First-principles data

According to r2SCAN, Pd8InAl2 [C2/m] has a 44 component of the elastic stiffness tensor in Voigt notation of 59.1 GPa, a 55 component of the elastic stiffness tensor in Voigt notation of 29.4 GPa, a 66 component of the elastic stiffness tensor in Voigt notation of 70.8 GPa, a 15 component of the elastic stiffness tensor in Voigt notation of -14.6 GPa, a 25 component of the elastic stiffness tensor in Voigt notation of 10.3 GPa and a 35 component of the elastic stiffness tensor in Voigt notation of 6.2 GPa. At the r2SCAN level, In$_2$AgIrBa [P4/mmm, no. 123] shows an unscreened Drude ħω_p of 2.80 eV, a lowest of the three principal unscreened plasma energies of 2.31 eV, a lowest plasmon excitation energy of 10.70 eV, a solar absorptance at zero transmittance of 59 %, a luminous transmittance of a 10 nm thick film of 30 % and a bandwidth of hyperbolic dispersion of 0.00 eV. According to r2SCAN, AlLi$_3$F$_6$ [C2/c, no. 15] has an electron effective mass for density of states calculations of 0.69 m_e, an effective density of states in the conduction band at 300 K of 1.4e+19 per cm³, a CB1–CB2 separation of 1.13 eV, a hole effective mass of 43 m_e, a m*$_{DOS}$,h of 24 m_e and an effective density of states in the valence band at 300 K of 2.9e+21 per cm³. At the r2SCAN level, CuLi$_6$F$_{12}$ [R-3, no. 148] shows a magnitude of the Cu quadrupole coupling constant of 0.563 MHz and a highest pure quadrupole resonance frequency of copper of 0.282 MHz. According to r2SCAN, the 99Ru Mössbauer spectrum of Ta3RuPt2 [Pmma] has a δ(Ru) relative to metallic Ru of -0.01 mm/s, an e²qQ for Ru of -0.47 mm/s, a Ru-site V$_{zz}$ of -6.03 ×10²¹ V/m² and an electric field gradient asymmetry η at the ruthenium nucleus of 0.12. According to r2SCAN, AuRh$_3$La$_2$Ge$_4$ [P-4m2, no. 115] has an incompressibility of 130 GPa. According to r2SCAN, Co$_2$Hf$_7$As$_2$ [Imm2, no. 44] has an absorptive part of the interband relative permittivity at 0.5 eV of 52, an absorptive part of the interband relative permittivity at 0.75 eV of 27, an absorptive part of the interband relative permittivity at 1 eV of 31, an absorptive part of the interband relative permittivity at 1.25 eV of 26, an absorptive part of the interband relative permittivity at 1.5 eV of 22 and an absorptive part of the interband relative permittivity at 2 eV of 19. At the r2SCAN level, ZnPd$_{14}$Ni [Amm2, no. 38] shows an average volume per atom of 15 Å^3/atom. At the r²SCAN+rVV10 level, Zn$_2$CuRhSr$_4$ [P-6m2, no. 187] shows a reflectivity for light of wavelength 450 nm of 53 %, a reflectivity for light of wavelength 550 nm of 56 %, a reflectivity for light of wavelength 633 nm of 59 % and a reflectivity for light of wavelength 650 nm of 61 %. At the r2SCAN level, Zr3CuZn3 [Imm2] shows a site-projected magnetic moment of Cu of 0.05 Bohr magnetons. At the HSE06 level, Ti$_2$CsCl$_7$ [P2/c, no. 13] shows a theoretical band gap of 2.9 eV. At the r2SCAN level, AlCu$_2$Ba$_2$F$_{12}$ [P-1, no. 2] shows a formation energy from the elements of -3.2 eV per atom.